| Compound | System | Method | Remark | IR int. loss (normalized per cell, height-matched single line) [km/mol] |
|---|---|---|---|---|
| OH-terminated amorphous SiO2 (4.1 OH nm⁻²) | loss peak (mostly the O-H stretch of weakly hydrogen-bonded OH bonded to Hf and Si) in the infrared difference spectrum (after less before, reacting groups only, field normal to the surface, 20 cm-1 line width) of the step O-H* + (O)2HfCl2* → (O)3HfCl* + HCl (earlier: HfCl4 binds at O-H and loses Cl as HCl, then the grafted group loses Cl as HCl to another O-H), cell area 1.5 nm² | r²SCAN+rVV10 | not checked against measurements; one small patch, and a learned potential made the glass; the product may have lower forms | 55 |